According to r2SCAN, I2O5 in P21/c (+1.5% biaxial strain in the (010) plane) (remark: doubtful) has a hole effective mass (harmonic mean over directions) of 2.702 m_e. According to PBEsol, ZnCs3Cl5 in I4/mcm (uniaxially strained by -3% along [110]) (remark: doubtful) has a hole effective mass (harmonic mean over directions) of 1.931 m_e.